Simulation summary

single-layer ZrSe2/TiN(110) was studied in r2SCAN+rVV10 with HSE06 band edges (remark: this method failed a lab check: a barrier's change between two contacts, against spectra), where its Schottky barrier to the conduction band equals 0.205 eV and its Schottky barrier to the valence band equals 0.837 eV.